DFT results

We ran DFT (LDA) on AuBiTe2 (gold bismuth telluride) (P3m1, trigonal) and found that its density of states within about 0.2 eV of the Fermi energy is 0.292 states/eV per atom and its mean carrier speed at the Fermi energy is 4.741 10⁵ m/s.
We ran PET-MAD-S 1.6+D3(BJ) (machine-learned potential) on W4SSe7 (P3m1, trigonal) and found that its mean atomic volume is 20.4 Å3/atom.